Simulation summary

Sn₁₃Pd₄Ca₇ (P4/m) | r2SCAN | states at Fermi level with spin-orbit coupling: 0.38 per eV per atom
Ga₂Sr₃Si₃ (Cmcm) | r2SCAN | plasma frequency: 2.59 eV | rms Fermi velocity: 3.73 ×10⁵ m/s | resistivity times mean free path: 29.8 ×10⁻¹⁶ Ω m² | lowest plasma frequency: 1.87 eV | highest plasma frequency: 3.44 eV | resistivity times mean free path along best axis: 17.7 ×10⁻¹⁶ Ω m²
InZrHfC (P-3m1) | r2SCAN | interband ε2 (0.5 eV): 20 | interband ε2 (0.75 eV): 21 | interband ε2 (1 eV): 25 | interband ε2 (1.25 eV): 19 | interband ε2 (1.5 eV): 18 | interband ε2 (2 eV): 17
MnP₄O₁₁ (P2₁/c) | r2SCAN+U | bulk modulus: 37 GPa
Fe₃Ca₃N₅ (P-1) | r2SCAN shifted to the HSE06 gap | calculated onset above band gap: 0.02 eV | onset of direct absorption at 10 per μm: 2.46 eV | direct absorption at 589 nm: 0.00 per μm | efficiency of an ideal solar cell 0.5 μm thick by direct absorption: 19.1 %
RhK₃O₃ (P-1) | r2SCAN | electron mass (at 6° from [1−1−1]): 1.4 m_e | electron mass (at 13° from [110]): 8.5 m_e | electron mass (at 18° from [1−11]): 15 m_e
CuPtHf₂ (P2₁/m) | r2SCAN | interband ε2 (3 eV): 9.1 | interband ε2 (5 eV): 10
V4CrFe (C2/m) | r2SCAN | electrons per atom (filled shells, V 3d): 3.9 | band centre from the Fermi level (filled shells, V 3d): -1.72 eV | electrons per atom (filled shells, Cr 3d): 5.3 | band centre from the Fermi level (filled shells, Cr 3d): -1.69 eV | electrons per atom (filled shells, Fe 3d): 6.9 | band centre from the Fermi level (filled shells, Fe 3d): -2.36 eV